Calculated properties

m-ZrO$_2$ (110) slab in vacuum (P21/c, 3 cation layers), pristine surface by r2SCAN+rVV10 (remark: not checked against measurements) → effective coordination number in cation layer 1 (counted from the face with the higher vacuum level) 5.2, effective coordination number in cation layer 2 (counted from the face with the higher vacuum level) 6.3, effective coordination number in cation layer 3 (counted from the face with the higher vacuum level) 4.4